tetragonal Lu5FeAg4 (space group P4/mmm)
functional: HSE06 hybrid DFT
remark: doubtful
formation energy: -0.3 eV per atom

V6MoFe (space group Pm-3)
functional: MACE-MPA-0 (machine-learned potential)
elastic Debye temperature: 376.2 K

Pb2SeTe (space group P4/mmm)
functional: r2SCAN meta-GGA
formation energy: -0.6 eV per atom

CoRhAs2 (space group Pmn21)
functional: mBEEF
formation energy: -0.4 eV per atom